First-principles data

O$_{0.5714}$Al$_{0.2857}$Mg$_{0.1429}$ glass, point defect Cr$_{Mg}$, site average; HSE06 hybrid DFT (remark: this method failed its lab check; a learned potential made the glass); effective U for charge state +2: 1.45 eV; effective U for charge state +1: 1.87 eV; effective U for charge state 0: 2.56 eV
rhombohedral lanthanum aluminium oxide (R$\bar{3}$c), nearest-neighbor Ca$_{La}$–V$_{Al}$ pair; HSE06 hybrid DFT (remark: the host may rearrange around Ca_La–v_Al(+1); a lower state of Ca_La–v_Al(+1) may be missing; a level of Ca_La–v_Al may be missing; shallow levels aren't counted); most positive stable charge state: 1 e